With vdW-DF3-opt2, we obtain for ordered MgBe2S1.5Se1.5 (P3m1, No. 156) a formation energy from the elements of -1.10 eV atom⁻¹. Calculations on 2H-Se2W with HSE06+D3 yield a length of lattice vector a of 3.266 Å, a unit cell dimension c of 13.13 Å, a density of 9.357 g/cc, an average nearest-neighbor distance ⟨dNN⟩ of 2.514 Å, a min. Se–1NN distance of 2.514 Å and a longest Se–neighbour distance in the first coordination sphere of 2.514 Å. Experiment gives it a = 3.3 Å and a density of 9.32 g/cm³. Calculations on Al3Cu2Ir (P-3m1, No. 164) with HSE06 (remark: without LO-TO splitting) yield a highest Γ-point phonon frequency of 320 1/cm. Calculations on Au3NbSSe2Te (Cm, No. 8) with PBEsol (remark: doubtful) yield a static εr of 9.9.